Task: estimate the HSE03 result for Nb3RuCN2 in #71.
Answer: calculated band gap 0.0 eV